Computed values

We ran hybrid DFT (HSE06) on Mg2ZnCd2HgTe6 (Cm) and found that its formation energy referenced to the Cm phases of Mg3Cd2HgTe6 and Zn3Cd2HgTe6 is 3.092 meV/atom.